Calculated properties

interstitial O defect in the near-interface region of an amorphous HfO2/monolayer WS2 stack, 0.3 Å into the monolayer WS2 from interface 1, bonded to 3 Hf at charge +1, bonded to 3 Hf at charge -2, Fermi level at the VBM of monolayer WS2, against O2 molecules / r2SCAN+rVV10 (remark: one site in one model; its depth differs with its charge; not checked against measurements) / formation energy of the -1 charge state 1.13 eV / formation energy of the -2 charge state 1.15 eV
non-crystalline Si3N4 functionalized with NH2 at 4.3 groups/nm² and NH at 4.3 groups/nm², Ru atom (in a molecule with no bond to the surface; bonded to 10 C) of intact adsorbed Ru(EtCp)2, 0.86 nm⁻² coverage / HSE06 ΔSCF on r2SCAN+rVV10 geometries (remark: its lab check passed, but had no case like this; one small patch, and a learned potential made the glass; the surface is metastable, as it has a lower form; its calibration, in a metal, may not carry over; less sure for a transition metal in a compound) / Ru 3d5/2 binding energy (referenced to the vacuum level of the adsorbate-free surface, calibrated to one measured line) 284.61 eV
a free-standing (101) film of 6 cation layers cut from tetragonal (P42/nmc) Hf0.5Zr0.5O2, indexed on a 3.6 × 3.6 × 5.2 Å cell, Hf and Zr in alternate planes, bare, doped with 2 Sm for Hf and 1 O vacancy per 45 Å² cell, dopants in the second cation layer / r2SCAN+rVV10 (remark: this method missed its lab check; the doped film is only metastable with the dopants in the middle; includes a rearrangement of a face with the dopants in the middle) / segregation energy relative to the film centre, negative if favourable -0.517 eV per Sm
conversion of Al(OH)2(NHAlF(OH)(H2O))(H2O) into Al(OH)2(NH2)(H2O) and AlF2(OH)(H2O) by reaction with HF in water, un-ionized molecules at 1 M in pure water, without explicit solvation / r2SCAN-D4/SMD//B3LYP-D4 (remark: checked against only a few measurements; the continuum hydrates HF too weakly) / free energy of reaction ΔGr (T = 25 °C) -86.9 kJ mol⁻¹
aqueous oxalic acid attack breaking the W-O bond of WO2(OH)-OWO2OH (WO3 cluster model), extra explicit waters: 3, etchant: 1 M, path: new group binds to the metal first / LC-ωPBE-D3(BJ)/SMD//B3LYP-D4 (remark: this method missed its lab check; includes the metal's uptake of water; the metal may hold too few waters; forms with a further bridge, which can be much lower, were left out) / complexation free energy at 25 °C (reactant complex minus separated reactants) -31.2 kJ mol⁻¹ / ΔG‡(TS1) vs. separated reactants (W–O formation, 25 °C) -19.2 kJ mol⁻¹ / G(first intermediate) − G(separated reactants) at 25 °C (intermediate with the bond intact and a new non-water group on the metal) -39.6 kJ mol⁻¹ / second-intermediate free energy referenced to the free reactants (bond not yet broken, entering group other than water bonded to the metal, 25 °C) -66.3 kJ mol⁻¹ / Gibbs energy ΔG of the W–O bond-breaking transition state TS3 at 25 °C referenced to infinitely separated reactants -26.5 kJ mol⁻¹ / product-complex free energy at 25 °C, referenced to the free reactants -45.0 kJ mol⁻¹
aqueous cleavage of the Si-O bond of SiF3-OAl(OH)3⁻ (a cluster model of a silicate of Al) by acid hydrolysis with H3O⁺, 3 added explicit waters, c(etchant) = 1 mol/L, along the associative path / PBE0-D3(BJ)/SMD//B3LYP-D4 (remark: this method missed its lab check; the metal has fewer neighbors than in many solids, so may react far more easily than its film; the metal may hold too few waters; forms with a further bridge, which can be much lower, were left out) / effective activation Gibbs energy at 25 °C (maximum rise above the lowest preceding minimum, reactants included) 46.7 kJ mol⁻¹ / log10(k_Eyring/s⁻¹) per bond at 25 °C with 1 mol/L etchant 4.6
amorphous In-Zn oxide (In:Zn = 1:2), In atom (bonded to 6 O at 2.12 to 2.33 Å), defect-free, quenched sample 7 / r2SCAN with semicore states (remark: such values missed their lab check, which had only other elements; a learned potential made the glass) / ¹¹⁵In quadrupolar coupling constant C_Q -157 MHz
indium gallium oxide (amorphous, 2 In per 1 Ga), O atom (bonded to 3 In and 1 Ga; 3.78 Å from the defect) at an O vacancy holding one H (charge -1; as H on metal; the missing O was bonded to 1 In and 2 Ga; nearest metals Ga at 1.8 Å, Ga at 2.0 Å, In at 2.4 Å, Ga at 2.8 Å and In at 3.1 Å) / r2SCAN meta-GGA (remark: not checked against measurements; a learned potential made the glass; it may ionize in a larger cell; metals trap two of the electrons, and in HSE06 such forms are almost never as stable as charge +1; without the cell's charged background, about 0.2 eV higher per unit of positive charge; with the core hole its sign may differ) / initial-state O 1s core-level shift (CLS) from the mean O binding energy in the defect-free film -0.01 eV / O 1s binding energy shift in the initial-state approximation, relative to the same atom without the defect -0.02 eV